First-principles data

Task: estimate the r2SCAN-D4//ωB97X-D3(BJ) result for dissociative electron capture by gaseous Si(SiH₃)F to give Si(SiH₃) + F⁻ (remark: not checked against measurements).
Answer: thermodynamic threshold energy at 0 K 2.58 eV

Task: estimate the transition-state theory on rev-vdW-DF2//r2SCAN+rVV10 result for the reaction O-H* + Hf(NEtMe)4 → O-Hf(NEtMe)3* + HNEtMe (Hf(NEtMe)4 = tetrakis(ethylmethylamido)hafnium) at a full inhibitor layer of acetylacetone (enol) (bound by Hacac + OH* → C5H7O2* + H2O; 3.3 per nm²) on a-HfO₂ slab with 6.7 surface OH per nm² (1.19 nm² cell, gas at 10 Pa) (remark: not checked against measurements; a surface atom is drawn up, over an unknown barrier; an unconfirmed saddle; crowded by its periodic images; one patch of a glass that a learned potential made; with estimated vibrations).
Answer: Arrhenius activation energy for reaction from the adsorbed state (250 °C) 2.01 eV and base-10 logarithm of the unimolecular rate constant from the adsorbed state in s⁻¹ at 250 °C -10.0

Task: estimate the PBEsol ΔSCF on r2SCAN+rVV10 geometries result for an F atom (bonded to Si of the surface; one of 3 alike) of reacted SF4 (split into FS (on Si) and 3 × F (on Si)) on bare Si(100), with buckled dimers (p(2×2)) (coverage 0.85 per nm²) (remark: not checked against measurements; other products may be lower).
Answer: F 1s BE shift (ref. average of the inequivalent S-bonded F atoms in SF₄ gas) -3.57 eV

Task: estimate the TASK on r2SCAN+rVV10 geometries result for 2H-phase MoSe₂ (P63/mmc) with 2% V-for-Mo substitution (dopant concentration 3.2×10²⁰ cm⁻³) (bulk layered crystal, periodic array of neutral dopants, at the undoped r2SCAN+rVV10 lattice, no spin-orbit coupling) (remark: not checked against measurements).
Answer: energy of the conduction valley at 0.25 of the way from K to H relative to the band edge (undoped host) 0.032 eV, change on doping in the energy of the conduction valley at 0.25 of the way from K to H relative to the band edge -0.008 eV, depth of the valence valley at K below the valence band edge (undoped host) 0.330 eV and change on doping in the depth of the valence valley at K below the valence band edge -0.044 eV

Task: estimate the harmonic transition-state theory on optB88-vdW//rev-vdW-DF2 result for the splitting of surface-bound NiI into adsorbed nickel and iodine atoms on Ni(111) (remark: the same calculation in rev-vdW-DF2 missed its lab check on barriers).
Answer: 200 °C forward rate constant, log10(k/s⁻¹) 10.9, 300 °C forward rate constant, log10(k/s⁻¹) 11.1, 400 °C forward rate constant, log10(k/s⁻¹) 11.3 and log10 of the site-normalized backward rate constant in s⁻¹ at unit coverages, 300 °C 11.7

Q: What does rev-vdW-DF2 give for the reaction Sc(acac)* → Sc(CH3C(O)CHC(CH2)O)* + H* on Al/Sc-terminated Al3Sc(111) (acac: acetylacetonate) (remark: this method missed its lab check)?
A: The activation barrier relative to the adsorbed reactant is 0.79 eV.

Q: What does HSE06 on r2SCAN geometries give for an O atom (bonded to 1 In, 1 Ga and 1 Zn at 1.83 to 2.12 Å) in low-density a-InGaZnO₄ (ρ = 4.75 g/cm³) (defect-free, quenched sample 8) (remark: such values missed their lab check; a learned potential made the glass)?
A: The ¹⁷O quadrupole coupling C_Q (eQV_zz/h) is 5.36 MHz.

Q: What does r2SCAN+rVV10 give for a 6-atom Ti cluster on bare α-Al2O3(0001) (lowest heaped or upright form) (remark: the program warned about an electronic state)?
A: The smallest Ti-Ti separation within the cluster is 2.59 Å, the d_min(O_surf) is 2.11 Å, the net Hirshfeld spin moment of the cluster is 3.3 Bohr magnetons and the metal–support adhesion energy of the whole cluster, with the free cluster held in its adsorbed shape (positive if bound) is 14.74 eV.